* orthorhombic Cu$_3$PSe$_4$ (Pmn2$_1$), Zn replacing Cu (ZnCu), position 2a, x/a = 0, y/b = 0.15, z/c = 0: r2SCAN with HSE06 band edges N$_{unpaired}$ (q = +1) 0.00, N$_{unpaired}$ (q = 0) 1
* ilmenite-type SnCaO$_3$, missing Sn atom (VSn), at the chemical potential limit most favorable to the defect: r2SCAN with HSE06 band edges formation energy at the VBM for charge state +3 3.82 eV, formation energy at the VBM for charge state +1 5.30 eV, formation energy at the VBM for charge state 0 7.24 eV, formation energy at the VBM for charge state -3 14.67 eV, formation energy at the VBM for charge state -4 18.38 eV
* baddeleyite-type TiO$_2$ (P2$_1$/c), N replacing O (NO), 4e site (0.05, 0.74, 0.54): r2SCAN with HSE06 band edges (remark: further charges may be stable) photoluminescence linewidth at 300 K for recombination of a conduction-band electron with the defect in charge state 0 0.63 eV
* MgHfN2 (I41/amd), Ce on Mg's site, in the growth that favours it most: r2SCAN with HSE06 band edges formation energy at the VBM for charge state +2 -2.04 eV, formation energy at the VBM for charge state +1 -0.26 eV, formation energy at the VBM for charge state 0 1.52 eV